Computed values

crystal	system	functional	remark	theoretical center energy of the second-lowest majority-spin in-gap band relative to E$_v$ [eV]	theoretical bottom of the second-lowest majority-spin impurity band in the gap above the valence band edge [eV]	theoretical second-lowest majority-spin in-gap impurity band, top above E$_{VBM}$ [eV]	filled fraction of the second-lowest in-gap impurity band (majority spin) [%]	share on Mo of the second-lowest majority-spin impurity band in the gap [%]	contribution from atoms neighbouring the Mo impurity to the second-lowest-lying majority-spin defect band in the gap [%]
rutile GeO$_2$:Mo (P42/mnm) with Mo_Ge on 4.17% of Ge sites, 1.5×10²¹ cm⁻³	periodic neutral impurities, r2SCAN lattice of the undoped host, spin-orbit coupling neglected	TASK on r²SCAN geometries	not checked against measurements	2.26	2.24	2.29	100	70	21